crystal; space group; functional; Y 4d electron count per atom (filled states); In 5s electron count per atom (filled states); barycentre of the filled part of the In 5s band referenced to the valence band edge Ev [eV]; In 5p electron count per atom (filled states); Te 5s electron count per atom (filled states); barycentre of the filled part of the Te 5s band referenced to the valence band edge Ev [eV]
InYTe2; Pmmn, No. 59; r²SCAN+rVV10; 1.9; 1.9; -3.78; 1.2; 1.7; -11.59